Relaxed structures from a DFT study of these cases:
- a Si dangling bond (backed by three Si, a centre of the Pb family) with N in place of the Si near the interface of SiO2 on Si0.75Ge0.25(110) strained to Si
- a Si dangling bond (backed by three Si, a centre of the Pb family) near the interface of SiO2 on Si0.75Ge0.25(110) strained to Si

They can include metastable forms and reference structures, such as a clean host or a free molecule. Learned potentials proposed many of the starting structures, and made any amorphous part.

A periodic cell (Ge24H5NO73Si127, charge -1, net moment 1 μB), relaxed in r2SCAN:
230
Lattice="10.8886 0 0 0 11.5491 0 -0.1192 0.8476 31.2664" pbc="T T T"
Si 1.501 4.105 0.528
Si 1.5 0.33 0.626
Si 7.951 2.171 0.621
Si 7.987 6.085 0.613
Si 2.863 6.045 0.675
Si 1.466 7.911 0.667
Si 2.737 9.889 0.708
Si 2.904 2.216 0.769
Si 6.7 4.144 0.829
Si 6.729 8.039 0.847
Si 8.084 9.943 0.816
Si 6.647 0.227 0.853
Si 9.511 2.206 2.447
Si 0.022 0.309 2.513
Si 0.034 4.123 2.451
Si 9.511 6.028 2.458
Ge 0.03 7.955 2.586
Si 9.557 9.931 2.622
Si 4.039 6.049 2.708
Si 4.008 9.911 2.691
Si 5.362 0.259 2.781
Si 4.054 2.19 2.785
Ge 5.421 4.127 2.805
Ge 5.41 7.996 2.796
Si 1.259 0.274 4.546
Si 8.187 2.192 4.466
Si 1.302 4.164 4.493
Si 8.223 6.044 4.498
Si 6.804 0.294 4.615
Si 2.69 6.046 4.61
Si 1.32 7.941 4.622
Ge 2.666 9.903 4.638
Ge 8.203 9.904 4.609
Ge 2.634 2.204 4.655
Si 6.879 4.127 4.657
Si 6.843 7.942 4.676
Si -0.007 0.24 6.52
Ge 9.498 2.169 6.486
Ge 0.011 4.152 6.51
Si 4.107 6.037 6.509
Si 9.521 6.085 6.468
Si 5.484 0.252 6.565
Ge 4.102 2.206 6.606
Si 5.498 4.141 6.557
Si 0.002 7.974 6.56
Si 5.459 7.965 6.578
Si 4.108 9.893 6.569
Si 9.54 9.886 6.588
Ge 8.156 6.054 8.433
Ge 1.376 0.259 8.489
Si 6.822 0.259 8.493
Si 8.159 2.184 8.477
Si 1.366 4.098 8.5
Si 6.806 4.096 8.489
Ge 2.75 6.044 8.488
Si 1.367 7.994 8.488
Si 6.781 8.003 8.53
Si 2.775 9.866 8.511
Si 8.18 9.893 8.509
Si 2.735 2.212 8.559
Si 9.525 2.176 10.402
Si 0.026 4.071 10.435
Ge 9.586 6.051 10.412
Si 9.553 9.89 10.423
Ge 5.444 11.806 10.448
Si 4.049 2.191 10.497
Ge 5.452 4.113 10.453
Si 4.119 6.083 10.45
Si 0.055 8.008 10.452
Si 5.482 7.978 10.498
Si 4.078 9.85 10.477
Si 0.004 11.811 10.458
Si 8.181 2.175 12.338
Si 2.715 2.171 12.438
Si 1.362 4.087 12.381
Si 6.824 4.081 12.4
Ge 8.195 6.024 12.408
Ge 2.713 6.052 12.37
Si 1.334 8.002 12.434
Si 2.744 9.876 12.426
Ge 8.219 9.896 12.412
Si 1.389 11.79 12.381
Si 6.816 11.82 12.401
Si 6.802 7.974 12.461
Ge 9.598 2.198 14.261
Si 5.456 4.05 14.299
Si 9.596 6.01 14.336
Si 5.448 11.806 14.312
Si 4.092 2.154 14.361
Si 0.119 4.1 14.371
Ge 4.112 6.043 14.363
Si -0.011 7.964 14.38
Si 5.445 8.01 14.397
Si 4.05 9.896 14.406
Si 9.55 9.884 14.41
Ge 0.134 11.797 14.422
Si 6.765 4.04 16.22
Ge 8.083 6.023 16.181
Si 8.077 9.903 16.245
Si 6.772 11.838 16.24
Ge 8.253 2.172 16.256
Si 1.58 4.007 16.282
Si 2.719 6.021 16.308
Ge 1.254 7.943 16.433
Si 6.713 7.994 16.383
Si 2.7 9.872 16.385
Si 1.512 11.888 16.445
Si 3.112 2.147 16.521
N 4.446 2.146 17.801
Si 5.304 0.542 18.065
Si 5.322 3.726 18.061
Si 0.182 4.165 18.118
Si 9.434 5.863 18.087
Si 9.688 2.276 18.193
Si 4.05 5.833 18.212
Si 9.351 10.011 18.171
Si 5.281 7.911 18.335
Si 10.543 7.951 18.326
Si 4.001 10.066 18.339
Si 0.008 11.787 18.272
O 8.372 5.327 19.251
O 8.666 2.624 19.449
O 6.257 3.666 19.433
O 8.326 10.335 19.436
O 6.198 11.999 19.465
O 1 4.312 19.563
O 3.141 5.872 19.592
O 3.159 10.35 19.75
O 0.825 11.578 19.692
O 6.062 7.687 19.79
Si 7.806 3.934 19.866
Si 7.205 11.06 20.339
Si 1.902 5.316 20.459
Si 0.294 7.941 20.56
Si 1.805 10.661 20.596
O 1.037 6.562 21.013
O 1.163 9.237 21.001
O 6.455 9.865 21.152
H 9.907 8.021 21.304
Si 6.045 8.299 21.276
O 7.885 12.025 21.444
O 7.996 4.097 21.451
O 2.447 4.512 21.737
O 4.589 8.27 22.008
O 1.996 11.46 21.982
O 6.975 7.359 22.237
O 3.099 2.114 22.646
O 4.913 4.025 22.627
Si 3.324 3.707 22.791
Si 8.613 4.591 22.848
O 9.101 6.146 22.887
Si 7.617 0.86 22.985
O 6.525 2.029 23.117
Si 2.064 0.992 23.175
O 9.873 3.698 23.302
Si 8.096 7.315 23.418
O 0.668 1.713 23.582
Si 4.444 8.366 23.618
O 8.443 8.901 23.638
O 8.997 1.254 23.705
Si 6.038 3.458 23.659
O 6.986 11.151 23.743
O 7.334 4.408 23.844
O 3.228 9.328 24.026
Si 10.153 2.305 24.091
O 4.104 6.89 24.223
O 2.893 4.08 24.318
O 5.839 8.914 24.252
Si 7.24 9.721 24.399
O 2.615 11.809 24.516
O 0.77 10.044 24.849
H 0.376 9.17 24.851
O 7.851 6.877 24.985
Si 2.361 10.284 25.006
O 5.315 3.347 25.11
Si 3.855 3.844 25.608
O 10.073 2.582 25.697
Si 3.586 6.741 25.757
O 1.985 7.02 25.838
O 7.608 9.953 25.956
O 10.282 7.193 26.118
Si 8.8 6.51 26.249
O 9.066 4.917 26.308
O 3.947 5.282 26.354
H 6.694 0.736 26.473
O 2.837 10.055 26.544
O 3.241 2.706 26.552
O 4.356 7.884 26.585
Si 9.451 3.464 26.906
Si 0.794 7.058 26.931
Si 6.775 10.916 26.98
O 5.303 10.311 27.15
Si 4.066 9.312 27.292
O 8.125 2.822 27.591
O 8.103 7.064 27.594
O 1.367 1.311 27.804
O 0.886 5.758 27.858
O 1.002 8.307 27.918
Si 2.639 2.284 27.976
O 10.482 3.593 28.154
O 7.471 10.89 28.437
O 9.857 12.04 28.548
O 2.161 3.631 28.744
O 9.673 9.437 28.714
Si 0.78 4.471 28.81
O 3.738 1.489 28.86
O 7.376 4.97 28.888
O 3.871 8.93 28.854
Si 7.453 3.371 28.966
Si 7.417 6.57 28.968
Si 0.528 12.133 28.976
O 5.931 2.849 29.054
O 5.911 7.164 29.064
Si 0.344 9.192 29.082
O 1.1 10.624 29.141
Si 8.924 10.825 29.095
Si 4.813 2.076 29.92
Si 4.771 8.013 29.851
O 8.312 2.931 30.281
O 8.317 6.996 30.26
O 0.652 1.343 30.401
O 0.528 4.884 30.354
O 0.462 8.528 30.545
O 3.78 7.004 30.642
O 8.856 10.92 30.698
O 5.54 0.918 30.779
H 3.554 10.752 30.827
O 4.013 3.067 30.915
O 5.534 9.013 30.861
H 5.608 5.041 30.976

A periodic cell (Ge24H5NO73Si127), relaxed in HSE06:
230
Lattice="10.8886 0 0 0 11.5491 0 -0.1192 0.8476 31.2664" pbc="T T T"
Si 1.504 4.096 0.534
Si 1.507 0.323 0.647
Si 7.951 2.171 0.639
Si 7.982 6.083 0.621
Si 2.862 6.041 0.676
Si 1.469 7.905 0.677
Si 2.738 9.882 0.731
Si 2.906 2.21 0.783
Si 6.7 4.141 0.843
Si 8.072 9.942 0.819
Si 6.642 0.229 0.868
Si 6.724 8.034 0.855
Si 0.019 0.306 2.528
Si 9.511 2.205 2.464
Si 0.033 4.122 2.461
Si 9.507 6.023 2.464
Ge 0.026 7.95 2.594
Si 9.554 9.928 2.625
Si 4.035 6.044 2.712
Si 4.008 9.906 2.711
Si 5.359 0.255 2.795
Si 4.057 2.186 2.798
Ge 5.421 4.126 2.819
Ge 5.407 7.989 2.807
Si 8.181 2.192 4.472
Si 1.301 4.16 4.497
Si 8.223 6.04 4.498
Si 1.256 0.268 4.559
Si 6.802 0.291 4.624
Si 2.687 6.044 4.611
Si 1.319 7.94 4.627
Ge 8.202 9.903 4.609
Ge 2.63 2.2 4.662
Si 6.878 4.128 4.666
Si 6.845 7.939 4.681
Ge 2.665 9.9 4.653
Si -0.012 0.237 6.527
Ge 9.492 2.164 6.486
Ge 0.006 4.146 6.51
Si 4.105 6.037 6.51
Si 9.522 6.084 6.469
Si 5.482 0.253 6.568
Ge 4.099 2.204 6.608
Si 5.494 4.14 6.559
Si -0.002 7.975 6.565
Si 5.458 7.965 6.581
Si 4.109 9.893 6.575
Si 9.535 9.884 6.587
Ge 8.152 6.055 8.428
Ge 1.377 0.257 8.49
Si 6.819 0.258 8.491
Si 8.152 2.182 8.473
Si 1.366 4.099 8.501
Si 6.802 4.094 8.489
Ge 2.749 6.046 8.486
Si 1.366 7.99 8.49
Si 6.777 7.999 8.533
Si 2.773 9.862 8.515
Si 8.173 9.891 8.504
Si 2.732 2.213 8.559
Si 9.518 2.177 10.397
Si 0.02 4.072 10.431
Si 4.114 6.083 10.444
Ge 9.58 6.052 10.401
Si 0.05 8.013 10.445
Si 9.545 9.891 10.418
Ge 5.437 11.803 10.447
Si 4.044 2.191 10.495
Ge 5.448 4.115 10.453
Si 5.482 7.976 10.499
Si 4.074 9.843 10.483
Si -0.005 11.81 10.456
Si 8.173 2.179 12.327
Si 2.709 2.174 12.43
Si 1.359 4.087 12.374
Si 6.821 4.083 12.394
Ge 8.195 6.025 12.402
Ge 2.705 6.057 12.363
Si 1.329 8.01 12.428
Si 2.739 9.883 12.424
Ge 8.218 9.9 12.405
Si 1.385 11.792 12.374
Si 6.813 11.82 12.396
Si 6.803 7.977 12.462
Ge 9.593 2.205 14.243
Si 4.089 2.157 14.344
Si 5.449 4.054 14.287
Si 9.595 6.011 14.334
Si 5.445 11.814 14.3
Si 0.122 4.102 14.367
Ge 4.108 6.049 14.356
Si -0.016 7.964 14.377
Si 5.443 8.016 14.393
Si 4.05 9.902 14.397
Si 9.549 9.886 14.402
Ge 0.128 11.806 14.409
Ge 8.254 2.18 16.238
Si 6.759 4.041 16.204
Ge 8.072 6.029 16.168
Si 8.072 9.911 16.233
Si 6.772 11.849 16.224
Si 1.585 4.013 16.275
Si 2.717 6.029 16.298
Ge 1.245 7.946 16.427
Si 6.708 8.003 16.377
Si 2.693 9.876 16.373
Si 1.508 11.892 16.424
Si 3.12 2.149 16.502
N 4.446 2.148 17.775
Si 5.301 0.547 18.049
Si 5.321 3.726 18.044
Si 0.183 4.174 18.109
Si 9.43 5.867 18.07
Si 9.688 2.287 18.177
Si 4.05 5.83 18.199
Si 9.344 10.023 18.16
Si 5.274 7.915 18.334
Si 10.528 7.958 18.312
Si 3.995 10.073 18.327
Si 0.004 11.797 18.255
O 8.368 5.325 19.222
O 8.662 2.631 19.421
O 6.259 3.671 19.406
O 8.324 10.357 19.415
O 6.19 11.996 19.442
O 0.999 4.32 19.545
O 3.145 5.85 19.571
O 3.149 10.369 19.722
O 0.829 11.596 19.662
Si 7.805 3.938 19.848
O 6.044 7.69 19.784
Si 7.198 11.066 20.326
Si 1.906 5.314 20.448
Si 0.295 7.945 20.546
Si 1.797 10.677 20.575
O 1.053 6.574 20.977
O 1.157 9.25 20.954
O 6.453 9.863 21.12
H 9.917 8.015 21.299
Si 6.048 8.301 21.274
O 8.002 4.102 21.426
O 7.867 12.031 21.431
O 2.439 4.517 21.729
O 4.601 8.274 22.012
O 1.97 11.464 21.963
O 6.988 7.37 22.224
O 3.057 2.113 22.621
O 4.892 3.999 22.613
Si 3.304 3.697 22.782
Si 8.596 4.586 22.836
O 9.088 6.138 22.878
Si 7.604 0.85 22.978
O 6.515 2.018 23.114
Si 2.035 0.99 23.164
O 9.843 3.684 23.299
Si 8.096 7.309 23.42
O 0.641 1.703 23.578
Si 6.019 3.446 23.646
Si 4.453 8.368 23.622
O 8.449 8.891 23.641
O 8.98 1.241 23.701
O 6.978 11.131 23.718
O 7.306 4.409 23.811
O 3.253 9.348 24.021
Si 10.129 2.295 24.09
O 4.085 6.901 24.223
O 2.884 4.067 24.31
O 5.855 8.892 24.253
Si 7.246 9.714 24.394
O 2.6 11.811 24.497
O 0.789 10.026 24.846
H 0.407 9.149 24.866
O 7.864 6.869 24.986
Si 2.374 10.289 25.001
O 5.303 3.338 25.098
Si 3.848 3.839 25.598
O 10.05 2.575 25.694
Si 3.578 6.74 25.756
O 1.978 7.01 25.857
O 7.614 9.969 25.943
O 10.282 7.174 26.145
O 9.051 4.908 26.315
O 3.946 5.278 26.335
Si 8.798 6.499 26.258
H 6.678 0.739 26.471
O 2.861 10.062 26.535
O 3.235 2.712 26.555
O 4.35 7.877 26.587
Si 9.45 3.461 26.91
Si 0.794 7.056 26.952
Si 6.781 10.919 26.973
O 5.323 10.293 27.159
Si 4.077 9.307 27.289
O 8.137 2.822 27.622
O 8.096 7.05 27.602
O 1.384 1.307 27.837
O 0.896 5.775 27.901
O 0.996 8.314 27.927
Si 2.649 2.291 27.982
O 10.497 3.601 28.141
O 7.491 10.902 28.422
O 9.875 12.039 28.575
O 9.678 9.441 28.74
O 2.167 3.634 28.751
Si 0.786 4.469 28.818
O 3.758 1.51 28.864
O 7.385 4.968 28.922
O 3.884 8.924 28.853
Si 7.469 3.372 28.993
Si 7.419 6.565 28.981
Si 0.543 12.126 29
O 5.951 2.852 29.094
O 5.915 7.155 29.085
Si 0.348 9.193 29.096
Si 8.929 10.829 29.101
O 1.109 10.619 29.169
Si 4.819 2.083 29.936
Si 4.772 8.008 29.855
O 8.324 2.939 30.312
O 8.313 6.994 30.277
O 0.662 1.327 30.43
O 0.532 4.858 30.37
O 0.47 8.529 30.56
O 3.778 7.007 30.652
O 8.831 10.922 30.703
O 5.53 0.924 30.805
O 4.012 3.064 30.935
O 5.529 9.001 30.876
H 3.566 10.746 30.861
H 5.601 5.032 30.999

A periodic cell (Ge24H5NO73Si127, charge -2), relaxed in HSE06:
230
Lattice="10.8886 0 0 0 11.5491 0 -0.1192 0.8476 31.2664" pbc="T T T"
Si 1.487 0.325 0.643
Si 1.498 4.099 0.557
Si 7.952 6.086 0.64
Si 7.92 2.169 0.669
Si 2.85 6.042 0.692
Si 1.454 7.905 0.656
Si 2.718 9.885 0.731
Si 2.888 2.209 0.793
Si 6.693 8.04 0.848
Si 8.051 9.945 0.807
Si 6.61 0.226 0.871
Si 6.671 4.143 0.857
Si 10.875 0.306 2.514
Si 9.481 2.207 2.477
Si 0.002 4.128 2.459
Si 9.476 6.029 2.472
Ge -0.001 7.955 2.573
Si 9.519 9.93 2.62
Si 4.009 6.054 2.725
Si 3.973 9.91 2.716
Si 5.331 0.251 2.799
Si 4.035 2.187 2.799
Ge 5.389 4.132 2.829
Ge 5.38 8 2.803
Si 1.216 0.274 4.549
Si 8.144 2.198 4.477
Si 1.265 4.168 4.492
Si 8.188 6.049 4.503
Si 6.768 0.293 4.629
Ge 2.593 2.205 4.648
Si 2.65 6.052 4.613
Si 1.279 7.947 4.619
Ge 8.17 9.907 4.609
Si 6.844 4.136 4.676
Si 6.809 7.948 4.681
Ge 2.626 9.906 4.654
Si 10.832 0.247 6.515
Ge 9.446 2.173 6.489
Ge 10.851 4.156 6.499
Si 4.062 6.047 6.514
Si 9.477 6.095 6.474
Si 5.443 0.261 6.571
Ge 4.059 2.213 6.592
Si 5.455 4.151 6.567
Si 5.417 7.975 6.578
Si 10.845 7.984 6.559
Si 4.066 9.902 6.578
Si 9.493 9.893 6.59
Ge 8.107 6.067 8.436
Ge 1.325 0.27 8.476
Si 6.771 0.269 8.502
Si 2.686 2.224 8.529
Si 8.104 2.194 8.475
Si 1.316 4.109 8.483
Si 6.753 4.107 8.507
Ge 2.699 6.054 8.486
Si 1.317 8.002 8.487
Si 6.729 8.012 8.532
Si 2.72 9.878 8.512
Si 8.129 9.903 8.508
Si 9.473 2.191 10.391
Si -0.028 4.091 10.411
Si 4.055 6.091 10.446
Ge 9.524 6.068 10.419
Si 0.002 8.027 10.446
Si 9.492 9.904 10.428
Si 10.837 11.821 10.446
Si 3.983 2.207 10.462
Ge 5.396 4.127 10.474
Si 5.404 7.993 10.479
Si 4.014 9.867 10.479
Ge 5.386 11.822 10.458
Si 8.118 2.199 12.313
Si 1.306 4.105 12.346
Si 2.671 2.193 12.396
Si 6.759 4.091 12.433
Ge 2.666 6.069 12.379
Ge 8.099 6.066 12.401
Si 1.294 8.029 12.423
Si 6.707 8.002 12.435
Si 2.697 9.909 12.433
Ge 8.133 9.901 12.402
Si 1.332 11.811 12.36
Si 6.754 11.849 12.421
Ge 9.541 2.222 14.213
Si 5.403 4.03 14.35
Si -0.008 4.182 14.282
Si 9.504 6.076 14.322
Ge 0.002 11.767 14.347
Si 5.394 11.875 14.337
Si 3.962 2.177 14.35
Ge 4.11 6.05 14.357
Si -0.036 7.989 14.379
Si 5.403 8.044 14.402
Si 9.457 9.866 14.395
Si 4.034 9.952 14.402
Si 1.497 4.022 16.068
Ge 8.209 2.189 16.207
Ge 8.029 6.029 16.208
Si 6.708 4.041 16.297
Si 2.739 5.975 16.292
Ge 1.393 7.984 16.345
Si 8.026 9.937 16.278
Si 6.711 11.87 16.286
Si 1.396 11.956 16.278
Si 2.889 2.2 16.413
Si 6.678 8.02 16.393
Si 2.718 10.003 16.387
Si 0.222 4.19 17.972
Si 9.566 5.945 18
Si 9.679 2.345 18.109
Si 9.446 9.982 18.134
Si 4.1 5.784 18.22
Si 10.697 7.987 18.171
Si -0.016 11.84 18.187
Si 5.516 0.607 18.333
Si 5.234 7.934 18.338
Si 5.511 3.748 18.354
Si 4.044 10.176 18.386
N 5.101 2.173 18.61
O 8.651 2.79 19.326
O 1.045 4.336 19.422
O 8.773 5.539 19.396
O 6.549 11.591 19.496
O 6.488 4.294 19.594
O 3.159 5.909 19.578
O 8.685 10.068 19.61
O 0.828 11.606 19.596
O 6.087 7.703 19.772
O 3.114 10.328 19.77
Si 8.052 4.179 19.904
Si 1.91 5.31 20.377
Si 0.287 7.914 20.452
Si 1.734 10.666 20.541
Si 7.532 10.805 20.455
O 1.043 6.553 20.944
O 1.053 9.258 20.963
H 9.868 7.917 21.135
Si 6.147 8.184 21.295
O 6.772 9.669 21.334
O 8.389 4.101 21.469
O 8.149 11.859 21.531
O 2.432 4.477 21.663
O 4.673 8.248 21.989
O 1.857 11.443 21.963
O 6.989 7.194 22.298
O 4.918 3.946 22.533
O 3.056 2.075 22.58
Si 3.322 3.664 22.695
Si 8.739 4.598 22.928
Si 7.707 0.821 22.986
O 6.61 1.997 22.97
O 9.195 6.157 23.033
Si 2.039 0.965 23.144
Si 6.071 3.401 23.537
O 9.955 3.73 23.523
Si 8.1 7.261 23.484
Si 4.479 8.346 23.584
O 0.677 1.676 23.667
O 7.343 4.379 23.75
O 8.434 8.851 23.672
O 9.006 1.281 23.812
O 7.02 11.16 23.781
O 3.255 9.311 23.957
H 0.415 9.598 24.142
Si 10.188 2.29 24.207
O 2.932 4.039 24.238
O 4.112 6.883 24.196
O 5.843 8.908 24.266
Si 7.243 9.708 24.399
O 2.638 11.76 24.454
O 5.344 3.257 24.995
O 7.814 6.836 25.048
O 0.841 9.839 24.965
Si 2.408 10.242 24.965
Si 3.904 3.791 25.511
Si 3.604 6.689 25.721
O 10.111 2.518 25.821
O 2.004 6.928 25.844
O 7.61 9.938 25.959
O 10.271 7.111 26.135
O 9.02 4.862 26.349
O 4.021 5.224 26.263
Si 8.789 6.46 26.284
O 3.275 2.691 26.502
O 2.906 10.04 26.498
H 6.624 12.248 26.471
O 4.355 7.824 26.58
Si 0.798 7.052 26.907
Si 9.453 3.438 26.973
Si 6.776 10.887 26.983
O 5.343 10.222 27.221
Si 4.082 9.253 27.28
O 8.117 7.032 27.638
O 8.136 2.79 27.671
O 1.391 1.326 27.805
Si 2.664 2.307 27.931
O 0.886 5.803 27.912
O 1 8.33 27.863
O 10.482 3.622 28.211
O 7.507 10.918 28.422
O 9.891 12.047 28.572
O 2.183 3.659 28.683
O 9.693 9.452 28.729
O 3.756 1.522 28.834
Si 0.804 4.492 28.817
O 3.848 8.866 28.84
Si 7.461 3.362 29.026
O 7.391 4.957 28.952
Si 7.419 6.554 29.004
Si 0.371 9.198 29.047
Si 0.565 12.135 28.973
O 5.936 2.864 29.112
O 5.908 7.133 29.095
O 1.131 10.626 29.121
Si 8.944 10.837 29.099
Si 4.793 2.089 29.932
Si 4.755 7.982 29.855
O 8.307 2.924 30.346
O 8.302 6.995 30.301
O 0.687 1.331 30.404
O 0.57 4.865 30.372
O 0.503 8.528 30.509
O 3.772 6.985 30.667
O 8.831 10.925 30.7
O 5.498 0.93 30.804
O 3.97 3.067 30.917
O 5.505 8.998 30.858
H 3.544 10.755 30.859
H 5.581 5.025 31.003

A periodic cell (Ge24H5NO73Si127, charge +1, net moment 1 μB), relaxed in HSE06:
230
Lattice="10.8886 0 0 0 11.5491 0 -0.1192 0.8476 31.2664" pbc="T T T"
Si 1.501 4.097 0.522
Si 1.504 0.324 0.634
Si 7.947 2.171 0.629
Si 7.979 6.084 0.613
Si 2.861 6.04 0.666
Si 1.466 7.906 0.667
Si 2.735 9.882 0.72
Si 2.905 2.211 0.772
Si 6.697 4.143 0.834
Si 6.72 8.037 0.847
Si 8.07 9.944 0.81
Si 6.637 0.232 0.862
Si 0.018 0.306 2.518
Si 9.508 2.207 2.455
Si 0.032 4.122 2.45
Si 9.504 6.026 2.456
Ge 0.025 7.951 2.586
Si 9.551 9.931 2.616
Si 4.032 6.047 2.705
Si 4.002 9.91 2.702
Si 5.355 0.254 2.792
Si 4.052 2.191 2.791
Ge 5.421 4.125 2.811
Ge 5.405 7.989 2.802
Si 1.252 0.273 4.55
Si 8.18 2.191 4.461
Si 1.297 4.166 4.485
Si 8.222 6.039 4.488
Si 6.797 0.295 4.619
Si 2.687 6.043 4.604
Si 1.315 7.944 4.619
Ge 2.666 9.897 4.649
Ge 8.202 9.902 4.602
Ge 2.629 2.198 4.658
Si 6.874 4.132 4.66
Si 6.841 7.944 4.678
Si -0.011 0.232 6.523
Ge 9.487 2.168 6.476
Ge 0.008 4.141 6.503
Si 4.1 6.042 6.505
Si 9.519 6.09 6.459
Si 5.483 0.25 6.565
Ge 4.095 2.208 6.603
Si 5.493 4.139 6.554
Si 0 7.972 6.561
Si 5.46 7.962 6.58
Si 4.104 9.897 6.573
Si 9.531 9.887 6.582
Ge 8.158 6.049 8.423
Ge 1.371 0.263 8.488
Si 6.816 0.261 8.489
Si 8.157 2.177 8.471
Si 1.361 4.104 8.496
Si 6.8 4.097 8.483
Ge 2.75 6.043 8.483
Si 1.361 7.995 8.49
Si 6.776 8.004 8.532
Si 2.772 9.859 8.515
Si 8.177 9.887 8.505
Si 2.733 2.209 8.558
Si 9.518 2.179 10.395
Si 0.024 4.066 10.433
Si 4.112 6.087 10.443
Ge 9.578 6.055 10.401
Si 0.052 8.007 10.449
Si 9.542 9.894 10.423
Ge 5.442 11.797 10.449
Si 4.043 2.195 10.495
Ge 5.453 4.11 10.452
Si 5.485 7.972 10.501
Si 4.068 9.848 10.484
Si -0.002 11.805 10.461
Si 8.177 2.174 12.33
Si 2.714 2.168 12.435
Si 1.36 4.089 12.375
Si 6.821 4.086 12.395
Ge 8.199 6.021 12.403
Ge 2.711 6.052 12.366
Si 1.33 8.011 12.434
Si 2.741 9.878 12.432
Ge 8.221 9.895 12.412
Si 1.383 11.795 12.379
Si 6.811 11.824 12.401
Si 6.802 7.979 12.464
Ge 9.592 2.207 14.247
Si 4.091 2.157 14.347
Si 5.454 4.048 14.293
Si 9.595 6.011 14.335
Si 5.447 11.807 14.309
Si 0.126 4.097 14.37
Ge 4.109 6.049 14.362
Si -0.01 7.959 14.384
Si 5.448 8.011 14.4
Si 4.05 9.9 14.405
Si 9.55 9.887 14.409
Ge 0.132 11.803 14.42
Ge 8.259 2.175 16.245
Si 6.764 4.041 16.207
Ge 8.077 6.026 16.17
Si 8.076 9.908 16.24
Si 6.776 11.848 16.229
Si 1.585 4.012 16.278
Si 2.717 6.026 16.302
Ge 1.242 7.945 16.439
Si 6.711 8.002 16.384
Si 2.694 9.87 16.379
Si 1.511 11.89 16.432
Si 3.123 2.146 16.508
N 4.449 2.147 17.772
Si 5.302 0.545 18.056
Si 5.323 3.723 18.052
Si 0.185 4.173 18.117
Si 9.43 5.865 18.076
Si 9.691 2.285 18.187
Si 4.052 5.83 18.205
Si 9.346 10.021 18.17
Si 5.276 7.914 18.342
Si 10.527 7.955 18.325
Si 3.998 10.072 18.334
Si 0.007 11.793 18.265
O 8.361 5.32 19.216
O 8.659 2.628 19.421
O 6.259 3.667 19.41
O 8.321 10.358 19.416
O 6.192 11.998 19.442
O 1.007 4.319 19.545
O 3.147 5.851 19.572
O 3.155 10.371 19.725
O 0.838 11.593 19.664
O 6.045 7.689 19.787
Si 7.804 3.936 19.856
Si 7.198 11.067 20.334
Si 1.911 5.311 20.456
Si 0.301 7.943 20.562
Si 1.805 10.677 20.585
O 1.056 6.57 20.981
O 1.168 9.247 20.953
O 6.449 9.862 21.117
H 9.922 8.019 21.311
Si 6.046 8.301 21.28
O 8.01 4.104 21.428
O 7.87 12.033 21.431
O 2.447 4.512 21.729
O 4.598 8.272 22.012
O 1.977 11.465 21.967
O 6.99 7.37 22.224
O 3.068 2.111 22.623
O 4.9 4.001 22.616
Si 3.313 3.695 22.787
Si 8.602 4.589 22.842
O 9.092 6.141 22.879
Si 7.61 0.852 22.982
O 6.522 2.021 23.116
Si 2.043 0.993 23.17
O 9.85 3.686 23.3
Si 8.097 7.311 23.422
O 0.649 1.708 23.577
Si 4.451 8.368 23.624
O 8.448 8.892 23.642
O 8.989 1.24 23.698
Si 6.025 3.448 23.65
O 6.982 11.133 23.717
O 7.311 4.411 23.814
O 3.249 9.346 24.022
Si 10.136 2.296 24.089
O 4.088 6.9 24.224
O 5.854 8.895 24.249
O 2.889 4.067 24.312
Si 7.245 9.716 24.395
O 2.604 11.811 24.501
O 0.785 10.032 24.842
H 0.395 9.159 24.865
O 7.862 6.869 24.986
Si 2.37 10.288 25.001
O 5.309 3.34 25.102
Si 3.853 3.841 25.6
O 10.054 2.575 25.693
Si 3.58 6.74 25.757
O 1.981 7.01 25.857
O 7.608 9.969 25.946
O 10.282 7.176 26.142
O 9.053 4.909 26.314
O 3.949 5.279 26.339
Si 8.8 6.5 26.254
H 6.672 0.742 26.47
O 2.852 10.059 26.536
O 3.239 2.714 26.557
O 4.351 7.878 26.589
Si 9.45 3.461 26.905
Si 0.794 7.055 26.948
Si 6.773 10.922 26.971
O 5.315 10.298 27.164
Si 4.072 9.308 27.287
O 8.135 2.824 27.616
O 8.099 7.049 27.6
O 1.383 1.305 27.833
O 0.894 5.774 27.898
O 0.993 8.312 27.927
Si 2.646 2.291 27.979
O 10.493 3.598 28.142
O 7.484 10.905 28.423
O 9.871 12.039 28.569
O 9.672 9.44 28.741
O 2.163 3.631 28.755
Si 0.783 4.468 28.811
O 3.751 1.508 28.867
O 7.382 4.969 28.931
O 3.878 8.925 28.852
Si 7.468 3.373 28.986
Si 7.419 6.566 28.975
Si 0.539 12.126 28.992
O 5.952 2.849 29.094
O 5.916 7.158 29.086
Si 0.342 9.193 29.091
Si 8.924 10.831 29.094
O 1.103 10.619 29.174
Si 4.77 8.009 29.847
Si 4.817 2.083 29.93
O 8.323 2.938 30.308
O 8.312 6.998 30.275
O 0.655 1.328 30.425
O 0.527 4.859 30.366
O 3.779 7.006 30.649
O 0.463 8.528 30.558
O 8.828 10.929 30.699
O 5.524 0.923 30.805
O 4.018 3.066 30.937
O 5.52 9.001 30.878
H 3.572 10.749 30.858
H 5.591 5.034 30.996
